DFT results

[DFT-r2SCAN] RhPt2Cu5 [I4/mmm, No. 139]: shortest Cu–Cu bond length = 2.60 Å, nearest-neighbour bond length d(Pt–Cu) = 2.60 Å, nearest-neighbour bond length d(Rh–Cu) = 2.60 Å
[DFT-r2SCAN] NaBi(SeO4)2 [C2/m, No. 12]: nearest-neighbour bond length d(Se–O) = 1.60 Å, nearest-neighbour bond length d(Na–O) = 2.31 Å, nearest-neighbour bond length d(Bi–O) = 2.34 Å
[r2SCAN+U] Ba2NiPdO5 [Cmc21, No. 36]: nearest-neighbour bond length d(Ni–O) = 1.87 Å, nearest-neighbour bond length d(Pd–O) = 2.00 Å, nearest-neighbour bond length d(Ba–O) = 2.64 Å
[r2SCAN+rVV10] NaCeSeS [R3m]: nearest-neighbour bond length d(Ce–S) = 2.86 Å, nearest-neighbour bond length d(Ce–Se) = 2.97 Å, nearest-neighbour bond length d(Na–S) = 2.99 Å
[r2SCAN+rVV10] Tl3Nd2NpS6 [C2/m, No. 12]: nearest-neighbour bond length d(Np–S) = 2.81 Å, nearest-neighbour bond length d(Nd–S) = 2.84 Å, nearest-neighbour bond length d(Tl–S) = 3.23 Å
[r2SCAN+rVV10] Rb2CeScSe4 [P2/m]: nearest-neighbour bond length d(Sc–Se) = 2.76 Å, nearest-neighbour bond length d(Ce–Se) = 2.95 Å, nearest-neighbour bond length d(Rb–Se) = 3.34 Å
[DFT-r2SCAN] NbNi6Ga [P-6m2]: shortest Ni–Ni bond length = 2.45 Å, nearest-neighbour bond length d(Nb–Ni) = 2.54 Å, nearest-neighbour bond length d(Ni–Ga) = 2.54 Å
[r2SCAN+rVV10] C11H18Cl2N4OZn [P-1, No. 2]: nearest-neighbour bond length d(H–O) = 0.97 Å, nearest-neighbour bond length d(N–H) = 1.02 Å, nearest-neighbour bond length d(H–C) = 1.09 Å, nearest-neighbour bond length d(N–C) = 1.34 Å, shortest C–C bond length = 1.39 Å, nearest-neighbour bond length d(N–Zn) = 2.01 Å
[r2SCAN+U] BaCuFeCmO5 [P4mm, No. 99]: nearest-neighbour bond length d(Fe–O) = 1.85 Å, nearest-neighbour bond length d(Cu–O) = 1.96 Å, shortest Cm–O bond length = 2.45 Å, nearest-neighbour bond length d(Ba–O) = 2.78 Å
[r2SCAN+rVV10] KInPaCl6 [P-31c, No. 163]: nearest-neighbour bond length d(Pa–Cl) = 2.65 Å, nearest-neighbour bond length d(K–Cl) = 3.11 Å, nearest-neighbour bond length d(In–Cl) = 3.14 Å
[DFT-r2SCAN] RaSn(BO3)2 [R-3, No. 148]: nearest-neighbour bond length d(B–O) = 1.38 Å, nearest-neighbour bond length d(Sn–O) = 2.05 Å, nearest-neighbour bond length d(Ra–O) = 2.81 Å
[r2SCAN+rVV10] Cs6AgAu2I3 [C2/m, No. 12]: nearest-neighbour bond length d(Cs–Au) = 3.63 Å, nearest-neighbour bond length d(Cs–Ag) = 3.70 Å, nearest-neighbour bond length d(Cs–I) = 3.77 Å
[DFT-r2SCAN] ZrNiRhZn [F-43m, No. 216]: nearest-neighbour bond length d(Ni–Zn) = 2.67 Å, nearest-neighbour bond length d(Zr–Ni) = 2.67 Å, nearest-neighbour bond length d(Zr–Rh) = 2.67 Å
[DFT-r2SCAN] Zn3(OH)2F4 [Pnnm]: nearest-neighbour bond length d(O–H) = 0.97 Å, nearest-neighbour bond length d(Zn–O) = 1.97 Å, nearest-neighbour bond length d(Zn–F) = 2.01 Å
[DFT-r2SCAN] HfAu4Zn5 [P4/mmm, No. 123]: nearest-neighbour bond length d(Au–Zn) = 2.69 Å, nearest-neighbour bond length d(Hf–Zn) = 2.89 Å
[r2SCAN+rVV10] FrTlCl3 [R-3, No. 148]: nearest-neighbour bond length d(Tl–Cl) = 2.60 Å, nearest-neighbour bond length d(Fr–Cl) = 3.75 Å
[r2SCAN+U] Mn6O11F [Amm2, No. 38]: nearest-neighbour bond length d(Mn–O) = 1.84 Å, nearest-neighbour bond length d(Mn–F) = 1.96 Å
[r2SCAN+rVV10] C13H16N2O6 [P-1, No. 2]: nearest-neighbour bond length d(C–H) = 1.09 Å, nearest-neighbour bond length d(C–O) = 1.21 Å, nearest-neighbour bond length d(C–N) = 1.28 Å, nearest-neighbour bond length d(O–N) = 1.37 Å
[r2SCAN+rVV10] ZnNb4Te8 [F-43m, No. 216]: nearest-neighbour bond length d(Zn–Te) = 2.62 Å, nearest-neighbour bond length d(Nb–Te) = 2.73 Å
[r2SCAN+rVV10] RbSrBeBr5 [C2/c, No. 15]: nearest-neighbour bond length d(Be–Br) = 2.20 Å, nearest-neighbour bond length d(Sr–Br) = 2.89 Å, nearest-neighbour bond length d(Rb–Br) = 3.23 Å
[r2SCAN+rVV10] BaAsS3 [Pna21, No. 33]: nearest-neighbour bond length d(As–S) = 2.17 Å, nearest-neighbour bond length d(Ba–S) = 3.19 Å
[DFT-r2SCAN] Rb2CeCuF8 [P-1, No. 2]: nearest-neighbour bond length d(Cu–F) = 1.84 Å, nearest-neighbour bond length d(Ce–F) = 2.15 Å, nearest-neighbour bond length d(Rb–F) = 2.77 Å
[DFT-r2SCAN] FePt6Cu2 [P42/mnm, No. 136]: nearest-neighbour bond length d(Fe–Pt) = 2.61 Å, nearest-neighbour bond length d(Pt–Cu) = 2.66 Å
[r2SCAN+rVV10] HfZr3Bi2Sb2 [P3m1, No. 156]: nearest-neighbour bond length d(Hf–Sb) = 2.83 Å, nearest-neighbour bond length d(Zr–Sb) = 2.85 Å, nearest-neighbour bond length d(Hf–Bi) = 3.00 Å, nearest-neighbour bond length d(Zr–Bi) = 3.03 Å
[r2SCAN+rVV10] Rb4NpPu3S8 [R-3m]: nearest-neighbour bond length d(Np–S) = 2.82 Å, nearest-neighbour bond length d(Pu–S) = 2.82 Å, nearest-neighbour bond length d(Rb–S) = 3.33 Å
[DFT-r2SCAN] Hf3Ni4P4 [Immm]: nearest-neighbour bond length d(Ni–P) = 2.25 Å, nearest-neighbour bond length d(Hf–P) = 2.62 Å
[DFT-r2SCAN] Pt7Ga [Fm-3m, No. 225]: nearest-neighbour bond length d(Pt–Ga) = 2.78 Å, shortest Pt–Pt bond length = 2.78 Å
[DFT-r2SCAN] Hf2PdSi2 [C2/m]: shortest Si–Si bond length = 2.33 Å, nearest-neighbour bond length d(Pd–Si) = 2.39 Å, nearest-neighbour bond length d(Hf–Si) = 2.70 Å
[r2SCAN+U] MgMnO2 [P21/m, No. 11]: nearest-neighbour bond length d(Mg–O) = 2.11 Å, nearest-neighbour bond length d(Mn–O) = 2.19 Å
[DFT-r2SCAN] BaSrPdAu [Amm2, No. 38]: nearest-neighbour bond length d(Pd–Au) = 2.91 Å, nearest-neighbour bond length d(Sr–Au) = 3.26 Å, nearest-neighbour bond length d(Ba–Pd) = 3.33 Å
[DFT-r2SCAN] Pb2BiSbO8 [Cmmm, No. 65]: nearest-neighbour bond length d(Sb–O) = 1.99 Å, nearest-neighbour bond length d(Pb–O) = 2.18 Å, nearest-neighbour bond length d(Bi–O) = 2.24 Å
[DFT-r2SCAN] Y3Co3In [Cmcm, No. 63]: shortest Co–Co bond length = 2.23 Å, nearest-neighbour bond length d(Co–In) = 2.73 Å, nearest-neighbour bond length d(Y–Co) = 2.93 Å